According to GGA-PBEsol, the (100) surface of monoclinic ordered Cd0.2Hg0.4Zn0.4Te in C2 (20.0 Å film) has an ionization energy of 5.33 eV.

At the PET-OMat-S (machine-learned potential) level, monoclinic Rh3Cu7 in C2/m shows a lowest optical phonon at the zone centre (negative if imaginary) of 72.30 cm⁻¹.

At the r²SCAN+rVV10 level, In substituting for Mg (4-fold site) in Mg3BN3 in P4/mmm (1 in 24) shows a substitution energy of 2.60 eV.

At the PET-MAD-S 1.6 (machine-learned potential) level, orthorhombic FrGaP in Immm shows a shear modulus (Hill average) of 13.99 GPa, a Young's modulus (Hill average) of 35.09 GPa, a Poisson's ratio (Hill average) of 0.254, a longitudinal speed of sound in a polycrystal of 2.852 km/s, a transverse speed of sound in a polycrystal of 1.637 km/s and an elastic Debye temperature of 166.6 K.

At the mBEEF level, Ba2Ir2S3O in Pm shows a theoretical band gap of 0.00 eV.

According to MACE-MPA-0 (machine-learned potential), tetragonal lithium zinc orthophosphate in I-4 has a shear modulus (Hill average) of 29.65 GPa, a Young's modulus (Hill average) of 76.81 GPa, an elastic constant C11 of 94.53 GPa, an elastic constant C12 of 38.73 GPa, an elastic constant C13 of 53.05 GPa and an elastic constant C33 of 84.00 GPa.

According to r²SCAN, the (100) surface of tetragonal Ta3TiC4 in I4/mmm (6.6 Å film) has a work function of 3.34 eV.

According to HLE17, a substitutional Mg impurity at the Ni site (site 3 of 3) in rhombohedral Ba6Ni5O15 in R32 (1 in 5) has a net spin moment of the cell of 0.000 μB and a largest spin moment on one atom of 0.035 μB.

At the MS-PBEl level, a substitutional Li impurity at the Ga site in Ti2GaC MAX phase (1 in 8) (remark: doubtful: it includes the strain energy of another functional's geometry) shows a substitution energy of 2.04 eV.

At the HSE level, a substitutional Nb impurity at the Mg site (4-fold site) in orthorhombic dimagnesium silicate in Cmc2_1 (1 in 12) (remark: doubtful: the cells may differ in a second way, such as a distortion that only some of them made, so their differences needn't come from the stated change) shows a mean distance from the doped site to its 4 nearest neighbours of 2.224 Å.

At the r²SCAN level, rhombohedral YMn2Si in R3m shows a density of states within about 0.4 eV of the Fermi level of 0.686 states/eV per atom.

According to r²SCAN, the (11-20) surface of rhombohedral Co2NiAl in R3m (3.8 Å film) has a magnetic moment of 1.08 μB per atom.